DFT results

Calculations on Mn_2 on O-terminated TiN(111), O filling every site of the next N layer (most stable horizontal arrangement) with r²SCAN+rVV10 (remark: an idealized termination) yield a closest Mn···Mn contact within the cluster of 3.06 Å, a shortest interatomic distance to O in the surface of 2.05 Å, a Σq_Bader over the cluster atoms of 2.18 e, a ms of the cluster (Hirshfeld, net) of 10.0 μB and a cluster/support interaction energy with the isolated cluster kept at its adsorbed geometry (positive for attraction) of 5.03 eV.